DFT results

F7Mn2W in C2/m by r²SCAN → magnetisation μ0M in r2SCAN 0.00 T
Y2BiO3Br3 in P21/m by HSE → calculated least direct gap 4.92 eV
K2LiCrF6 in P4/mmm by r²SCAN+U → density 3.26 g/cm³, energy above competing phases 58 meV/atom
Cr3S4V in P-1 by r²SCAN linear response, Monte Carlo → Néel temperature by linear response 494 K